rhombohedral Ga4CdP4Se (R3m)
functional: DFT-r2SCAN
electron effective mass m*: 0.15 m_0

rhombohedral ZnB2GeO6 (R-3)
functional: rMGGAC
electron effective mass m*: 0.59 m_0

orthorhombic ZnMg2S2Se (Cmc2_1)
functional: DFT-r2SCAN
electron effective mass m*: 0.23 m_0

cubic Rb4H3I (Pm-3m)
functional: mTASK
electron effective mass m*: 1.12 m_0

trigonal Be4Cd2S3Se3 (P3m1)
functional: DFT-r2SCAN
electron effective mass m*: 0.31 m_0

triclinic BiTlNa2I3Br3 (P1)
functional: vdW-DF-C09
electron effective mass m*: 1.06 m_0

rhombohedral AuBa2P (R-3m)
functional: TASK
electron effective mass m*: 0.41 m_0

tetragonal HfCu4Te4 (I-42m)
functional: DFT-r2SCAN
electron effective mass m*: 0.63 m_0

ZnPSe2S (P-1)
functional: rVV10
electron effective mass m*: 0.18 m_0

monoclinic Pb2HgI4 (C2/m)
functional: DFT-r2SCAN
electron effective mass m*: 0.38 m_0

trigonal MgCa2Te3 (P-3m1)
functional: DFT-r2SCAN
electron effective mass m*: 0.39 m_0

trigonal Ba3OS2 (P-3m1)
functional: DFT-r2SCAN
electron effective mass m*: 0.47 m_0